Within r2SCAN, Ba3UO6 [P2_1/c] is found to have a volume of 18.5 Å³ per atom.